Calculated properties

zincochromite (zinc chromite), (001) biaxial strain, ε = -1.2% by MACE-MPA-0 (machine-learned potential) (remark: not the ground state) → lowest optical-branch frequency at the BZ center (negative for an imaginary mode) 154.0 cm-1
silicon clathrate VIII by HSE06@PBE → calculated bandgap energy 1.87 eV; vs measured: Si (Fd-3m): band gap 1.11 eV (300 K)
Pb2ZrGeN4 (Cm), at 10 GPa by DFT (PBEsol) → mean atomic volume 14.7 Å3/atom
La2NiAlO6 (lanthanum nickel aluminum oxide) (P4/mmm) by SCAN (remark: doubtful) → density of states within about 0.2 eV of the Fermi energy 0.069 states/eV per atom, degree of spin polarisation around EF 99.32 %, max. atomic spin moment ms 1.021 μ_B
CsRbPb2Br6 (cesium rubidium lead bromide) (P4/mmm) by PBE+D3(BJ) → electron effective mass 0.19 mₑ
molybdenum monoarsenide (P63/mmc) by DFT (PBEsol) → mean atomic volume 15.8 Å3/atom
CdZnTe2 (cadmium zinc telluride) (P3m1) by DFT (PBEsol) → length of lattice vector a 4.410 Å, c lattice constant 7.302 Å, crystallographic density Dx 5.846 g/cm^3, average nearest-neighbour interatomic distance 2.673 Å, smallest first-neighbour distance of tellurium 2.628 Å, maximum first-shell bond length around tellurium 2.790 Å
La2Tl2V3O10 (lanthanum thallium vanadium oxide) (I4/mmm) by PBE+U → mean atomic volume 14.2 Å3/atom